Computed values

Task: estimate the DFT-LDA result for a CuInP2S6-type CuBiP2Se6 monolayer (polarization up, relaxed from polar initial positions) (remark: the same calculation in r2SCAN+rVV10 missed its lab check; another form is lower than the polar one).
Answer: vertical position of the mobile cation relative to the layer centre (positive up) 1.255 Å

Q: What does r2SCAN+rVV10 give for a CuInP2S6-type AgScP2S6 monolayer (polarization up, relaxed from polar initial positions) (remark: this method missed its lab check; it has no polar well)?
A: The vertical position of the mobile cation relative to the layer centre (positive up) is 0.003 Å.